Calculated properties

Task: estimate the r²SCAN+rVV10 result for Zn at the B position (site 2 of 2) in B₄O₇Sr in No. 31 (1 in 16) (remark: doubtful: the cell isn't fully relaxed).
Answer: substitution energy 5.88 eV

Q: What does v2-sregTM give for the (010) surface of ZrPdGe in P21/m (3.9 Å film)?
A: The CBM depth below vacuum is 4.40 eV.